DFT results

## YSc6AlN8 (#65)
r2SCAN meta-GGA results
remark: without LO-TO splitting
highest Γ-point phonon frequency: 656 cm^-1

## Hg4BeS4Te (#44)
r2SCAN+SOC results
remark: doubtful: it includes the strain energy of another functional's geometry
enthalpy of formation: -0.34 eV/atom